Simulation summary

When neutral Va(S) (site 2 of 3) in YSrBS4 (P21/m, #11) (relative to the pure elements, supercell of 28 atoms) is calculated with DFT-PBEsol, the E_form is 3.64 eV.
When the (010) surface of SnGeSeTe (R3m) (10.4 Å film) is calculated with DFT-PBEsol, the ionization energy is 4.51 eV.
When a neutral Ba vacancy (16-fold site) in Ba5Al5Si (P-6m2) (44-atom cell) is calculated with DFT (r2SCAN), the electronic density of states near the Fermi level (within about 0.4 eV) is 0.508 states/eV per atom.
When RhLa2CaS4O2 (P-1, #2) is calculated with SevenNet-0 (machine-learned potential) (remark: doubtful: the cell and its end members may not have kept one structure), the mixing energy relative to CaLa2RhO6 and CaLa2RhS6 in the R-3 structure is -4.494 meV per atom.
When Ru(Au) in Au (Fm-3m, #225) (1/27 substitution) is calculated with DFT-PBEsol, the electronic density of states near the Fermi level (within about 0.4 eV) is 0.438 states/eV per atom.
We ran DFT (r2SCAN) on Zn(Al) in Al2GaY (P4/mmm, #123) (1/16 substitution) and found that its electronic density of states near the Fermi level (within about 0.4 eV) is 0.312 states/eV per atom.
We ran TPSS on LaMgNO (Pmc21, #26) and found that its calculated band gap is 0.99 eV.
We ran PET-OMat-S (machine-learned potential) on Mo2V (I4/mmm, #139) and found that its heat of formation is -0.12 eV atom⁻¹.
When Sn substituting for W (14-fold site) in W (Pm-3n) (1 in 32) is calculated with DFT-PBEsol, the substitutional energy is 1.69 eV.
We ran DFT (r2SCAN) on the (11-20) surface of CoPdSi4 (R-3m) (7.7 Å film) and found that its surface formation energy is 1.40 J/m2.
We ran r²SCAN+D3(BJ) on a Zn3Pd2Sc3(10-10) slab (P-62m, #189) (11.9 Å thick layer) and found that its work function Φ is 3.46 eV.
When the (010) surface of LuYO4 (Cm) (9.1 Å film) is calculated with DFT (LDA), the CBM depth below vacuum is 1.85 eV.
When a two-dimensional crystal of MoNbSe3Te (Pmn21, #31) (2-layer-thick film) is calculated with DFT (LDA) (remark: doubtful), the work function Φ is 5.70 eV.
When Cd2Mg2S3Se (Cm, #8) is calculated with TASK, the calculated band gap is 3.52 eV.
When a Hf4CN3(10-10) slab (P-3m1, #164) (8.2 Å thick layer) is calculated with hybrid DFT (HSE06), the electronic density of states near the Fermi level (within about 0.2 eV) is 0.274 states/eV per atom.
When Sb(Sn) in SnPb4Se5 (R-3m, #166) (1/4 substitution) is calculated with hybrid DFT (HSE06), the calculated widest DOS gap near the Fermi level EF is 0.302 eV and the calculated occupied-unoccupied gap is 0.000 eV.
We ran DFT-PBEsol on Cu(Au) in AuPd2Se3 (P-3m1, #164) (1/6 substitution) and found that its electronic density of states near the Fermi level (within about 0.4 eV) is 0.380 states/eV per atom.
We ran r²SCAN+rVV10 on Al substituting for In in wolframite-type InVO4 (P2/c) (1 in 4) and found that its substitutional energy is -2.84 eV.
We ran hybrid DFT (HSE06) on the (010) surface of LiLa2ReO6 (P21/c) (8.5 Å film) (remark: doubtful: differences from other cells or methods may come from unequal k-meshes, smearings or other settings) and found that its max. atomic spin moment ms is 1.078 μB.
We ran hybrid DFT (HSE06) on Na5InO4 (Pmmn) and found that its a is 7.378 angstrom, its unit-cell parameter b is 7.592 angstrom, its c lattice constant is 5.460 angstrom, its density ρ is 3.190 g/cm3, its mean nearest-neighbor separation is 2.184 angstrom and its minimum nearest-neighbour distance is 2.061 angstrom.
We ran r²SCAN+D3(BJ)-ATM on an In2Sc4O(001) slab (I4/mmm, #139) (22.6 Å thick layer) and found that its calculated band gap is 0.00 eV.
We ran HISS on a TaAs2(010) slab (C2/m, #12) (10.1 Å thick layer) and found that its work function Φ is 4.75 eV.
When neutral H(i) in Cu7CaO12 (Im-3, #204) (calculated in a cell of 40 atoms) is calculated with DFT-PBEsol, the electronic density of states near the Fermi level (within about 0.4 eV) is 0.493 states/eV per atom.
We ran DFT-PBEsol on Al4Ru5Ti (P4/mmm, #123) and found that its V/N is 13.4 Å^3/atom.